Computed values

reaction Al(CH3)3Br* + ZrBr3* → Al(CH3)2Br* + Zr(CH3)Br3* on Al-terminated D023-ZrAl3(110) / harmonic transition-state theory on optB88-vdW//rev-vdW-DF2 (remark: the same calculation in rev-vdW-DF2 missed its lab check on barriers; the saddle is only one stage's, and another may be higher; DFT didn't follow the whole path) / log10 of the forward rate constant in s⁻¹ (200 °C, per site at unit coverages): 9.1 / log10 of the forward rate constant in s⁻¹ (300 °C, per site at unit coverages): 9.5 / log10 of the forward rate constant in s⁻¹ (400 °C, per site at unit coverages): 9.7 / log10 of the backward rate constant in s⁻¹ (300 °C, per site at unit coverages): 3.8
CoSi2 (space group Fm-3m), dissolved Ga, rich limits set by the pure elements or spontaneous vacancies, ignoring other compounds / optB86b-vdW on r2SCAN geometries (remark: the same calculation in r2SCAN missed its lab check; this route is in doubt) / equilibrium activation energy of diffusion by Si vacancies, from its most stable site (Co-rich): 3.01 eV / equilibrium activation energy of diffusion by Si vacancies, from its most stable site (Si-rich): 3.68 eV
amorphous indium gallium oxide with an atomic In:Ga ratio of 1:5, Ga atom (bonded to 4 O; 2.62 Å from the defect) at interstitial H (charge +1; as a hydroxyl; nearest metals Ga at 2.5 Å, Ga at 2.6 Å, In at 2.7 Å, Ga at 3.2 Å and Ga at 3.4 Å) / HSE06 on r2SCAN geometries (remark: such values missed their lab check; a learned potential made the glass; includes a lasting rearrangement of the glass) / quadrupole coupling C_Q of ⁷¹Ga: 17.7 MHz
gaseous Fe(CO)3(thf)⁺, cation of: tricarbonyl(tetrahydrofuran)iron / ωB97M-V//ωB97X-D3(BJ) (remark: a ground state's spin is unsure) / ground-state spin multiplicity: 4
ZrB2(11-20) (space group P6/mmm, no. 191), AlB2 prototype, 15.8 Å slab optimized with 1×1 periodicity, cut across a 1.58 Å interplanar gap, each side ending in Zr and B, B site 0.16 Å beneath the top surface atom / r²SCAN / outward displacement from the bulk site: -0.09 Å / lateral displacement from the bulk site: 0.06 Å / Bader charge: -0.84 e / shortest B-B distance: 1.708 Å
complexation reaction [RuO(OH)4] + C3H4O4 ⇌ [RuO2(C3H3O4)(OH)(H2O)] + H2O in aqueous medium, ligand, in any protonation state: malonate / ωB97M-V/SMD//B3LYP-D4 with no outer waters (remark: not checked against measurements, and ωB97M-V/SMD's mean absolute error on binding constants is 9.3 log units) / log10 of the equilibrium constant at 25 °C: -1.6 / standard Gibbs energy of reaction at 25 °C: 9.2 kJ/mol
wurtzite AlN (space group P63mc), Mg on Al's site next to a vacancy of N, charge -1, spin 1/2, about Cs symmetry, nucleus: Mg with 3 N at 2.03 to 2.07 Å, part of the defect, 3.0 Å from the atom with the most spin / DD-PBE0 on HSE06 geometries / quadrupole coupling eQVzz/h of ²⁵Mg: 10.1 MHz / net spin on the atom (in its Voronoi cell): 0.060 electrons
HfO2 (space group Pca2_1, no. 29), defect pair of substitutional F on the O site and substitutional Ti on the Hf site (FO–TiHf), charge 0, spin 1/2, on the O site with 3 Hf at a mean 2.10 Å, about C1 symmetry, nucleus: Ti with 6 O at 2.04 to 2.39 Å and 1 F at 2.15 Å, part of the defect and with the most spin / DD-PBE0 on HSE06 geometries (remark: not checked against measurements; the electron may be partly the host's own) / quadrupole coupling eQVzz/h of ⁴⁷Ti: 51.4 MHz